BaGeSiS4 (P21/m), Si vacancy, in the growth that favours it most; r2SCAN+rVV10 with HSE06 band edges; formation energy with Fermi level at valence band top (charge -4): 11.55 eV
ZrSiO4 (I41/amd), La on Zr's site; hybrid DFT (HSE06); net spin moment (charge +1): 2 μB; net spin moment (charge 0): 1 μB; net spin moment (charge -1): 0 μB
monoclinic HfO₂ (P2₁/c), complex formed by fluorine at the oxygen position and strontium at the hafnium position; hybrid DFT (HSE06) (remark: the host may rearrange around F_O–Sr_Hf(+2); a lower state of F_O–Sr_Hf(+2) may be missing; the host may rearrange around Sr_Hf(+1)); binding energy (positive if they attract) (F_O(+1) + Sr_Hf(+1) → F_O–Sr_Hf(+2)): 0.42 eV
Na8SnSb4 (Fd-3m), Na and Sn on each other's sites, charge: 0; r2SCAN+rVV10; energy to exchange two nearby atoms: 1.67 eV
Zr3GaO (Cmcm), (130) surface, ending in Ga over Zr; DFT (r2SCAN); surface energy: 1.6 J/m2
Sc4Ni3Zn (P4/mmm), (101) surface, ending in half a plane of Ni over 2 Sc; DFT (r2SCAN); work function: 3.3 eV
CoFe₁₄Ge (Cmmm), (001) facet, outermost layer Fe₂CoGe, subsurface 4 Fe; DFT (r2SCAN); work function: 4.6 eV
Lu₂SrO₄ (Cmcm), oxygen vacancy (V_O) diffusion, ion charge: -2, path: the easiest that leads in all three directions; r2SCAN on a learned potential's paths; migration barrier in all three directions: 1.61 eV
ReSeS (P-1); r2SCAN+rVV10; theoretical layer band gap: 1.34 eV; theoretical layer least direct gap: 1.38 eV; theoretical layer band gap with spin-orbit coupling: 1.25 eV
RhY₃ (Pnma), isolated Al solute atom; DFT (r2SCAN) (remark: it replaces Rh); heat of solution at saturation: 0.63 eV; change of volume: 10.2 Å³ per solute atom
olivine-type Mg₂SiS₄, (201) facet, outermost layer S, subsurface a half-occupied layer of Mg, MgS and S; DFT (r2SCAN); outer atoms move out from slab middle (S): 0.07 Å
Cu₆LaCa₂ (P6/mmm), (0001) facet, outermost layer a half-occupied layer of Ca₂La, subsurface 6 Cu; DFT (r2SCAN); outer atoms move out from slab middle (Ca): -0.28 Å; outer atoms move out from slab middle (La): -0.29 Å
L12 Ni3Pt (Pm-3m), dilute Zn solute; DFT (r2SCAN) (remark: it replaces Ni); heat of solution at saturation: 0.29 eV; change of volume: 2.4 Å³ per solute atom
Ga₂O₃ (C2/m), Hᵢ migration, β-phase, charge state +1; hybrid DFT (HSE06); migration barrier (along [0 1 0]): 0.38 eV
Zr₃IBr₇ (P3m1); r2SCAN+rVV10; layer thickness between outermost nuclei: 4.00 Å; layer strain when freed: 0.0 %; layer spacing in the crystal: 6.91 Å; shortest contact between layers: 3.69 Å
BaAl2(P2O7)2 (P-1), O vacancy, site 2i at 0.07 0.68 0.26; r2SCAN with HSE06 band edges; zero phonon line (electron capture at charge +1): 4.96 eV; relaxation energy (electron capture at charge +1): 2.02 eV; mean phonon energy (electron capture at charge +1): 87 meV; lower bound on the Huang Rhys factor (electron capture at charge +1): 23.3; classical barrier to nonradiative capture (electron capture at charge +1): 1.08 eV; emission peak if radiative (electron capture at charge +1): 2.95 eV
GaN, complex formed by boron at the gallium position and manganese at the gallium position; DFT (r2SCAN); binding energy (positive if they attract) (B_Ga(0) + Mn_Ga(+2) → B_Ga–Mn_Ga(+2)): 0.37 eV; binding energy (positive if they attract) (B_Ga(0) + Mn_Ga(+1) → B_Ga–Mn_Ga(+1)): 0.20 eV; binding energy (positive if they attract) (B_Ga(0) + Mn_Ga(0) → B_Ga–Mn_Ga(0)): 0.21 eV; binding energy (positive if they attract) (B_Ga(0) + Mn_Ga(-1) → B_Ga–Mn_Ga(-1)): 0.16 eV
Te2O3F2 (P-1), Al on Te's site, site 2i at 0.12 0.4 0.22; hybrid DFT (HSE06) (remark: further charges may be stable); transition level above valence band (0/-1): 1.09 eV; transition level below conduction band (0/-1): 3.57 eV
Al₄GaP₅ (Imm2), gallium monovacancy, in the growth environment that most promotes this defect; r2SCAN with HSE06 band edges (remark: further charges may be stable); formation energy with Fermi level at valence band top (charge -3): 8.06 eV
Dy₂OS₂ (P2₁/c), oxygen-on-sulfur antisite defect, 4e site (0.18, 0.63, 0.58); hybrid DFT (HSE06) (remark: 4f levels left out); transition level above valence band (+1/0): 0.10 eV; transition level below conduction band (+1/0): 3.44 eV
CaPtSi (P213), (100) surface, ending in Pt over Ca; DFT (r2SCAN); surface energy: 1.4 J/m2
B31 NiSi, isolated Ge solute atom; DFT (r2SCAN) (remark: it replaces Si); heat of solution at saturation: 0.21 eV; change of volume: 2.5 Å³ per solute atom
SrN₂ (I4/mmm), (101) facet, outermost layer N, subsurface N and, on the other side, outermost layer Sr, subsurface N; DFT (r2SCAN); mean surface energy: 1.04 J/m²; mean tensile surface stress averaged over directions: -0.5 N/m
Sn₂Ca₅As₆ (Pbam), arsenic monovacancy, Wyckoff site 4h, x = 0.07, y = 0.39, z = 0.5, growth conditions giving the lowest defect formation energy; r2SCAN+rVV10 with HSE06 band edges (remark: further charges may be stable); formation energy with Fermi level in mid gap: 0.32 eV